DFT results

- gaseous Cr(CO)4(PMe3)⁻, doublet, anion of: tetracarbonyl(trimethylphosphine)chromium: ωB97X-D3(BJ) highest Hirshfeld spin population on one carbonyl ligand 0.24, Hirshfeld spin density on the trimethylphosphine ligand 0.07